| Formula | Case | Method | Remark | Binding energy (positive if bound) relative to interstitial H 6.5 Å into the amorphous Al2O3 (Fermi level at the VBM of monolayer MoS2) [eV] |
|---|---|---|---|---|
| an O dangling bond (backed by one Al) with added H near the interface of amorphous Al2O3 on monolayer MoS2 | 0.3 Å into the amorphous Al2O3 from interface 2 | HSE06+D3(BJ) | one site in one model; includes a wider rearrangement of the stack; a lower structure may be missing; a form with H as a separate proton is probably lower; not checked against measurements | -1.05 |